First-principles data

compound, system, theory, remark, result
B diffusion along the coincidence interface of Rh(111) with TiN(001), "commensurate 16:11 interface supercell, rotated 4.3°, TiN strained 2.4%/-0.8%", r²SCAN, this method missed its lab check; an idealized interface, diffusion barrier of interstitial B along [1̄01] 2.01 eV; diffusion barrier of interstitial B along [12̄1] 2.01 eV
intergranular diffusion of boron along the Σ5(310)[001] symmetrical tilt boundary of bcc molybdenum, -, RPBE, the same calculation in r2SCAN missed its lab check, diffusion barrier of interstitial B along [001] 2.03 eV; diffusion barrier of interstitial B along [13̄0] 2.03 eV
B diffusion along the coincidence interface of Rh(111) with N-terminated wurtzite AlN(000-1), "commensurate 4:3 interface supercell, rotated 30°, AlN strained -0.1%/-0.1%", GGA-PBEsol, the same calculation in r2SCAN missed its lab check; an idealized interface, diffusion barrier of interstitial B along [1̄01] 1.23 eV; diffusion barrier of interstitial B along [12̄1] 1.23 eV
B diffusion along the coherent interface of W(001) with TiN(001), "matched at 1:1 surface cells, rotated by 0°, TiN strained by 5.9% and 5.9%", RPBE, the same calculation in r2SCAN missed its lab check; an idealized interface, diffusion barrier of interstitial B along [010] 2.19 eV; diffusion barrier of interstitial B along [1̄00] 2.19 eV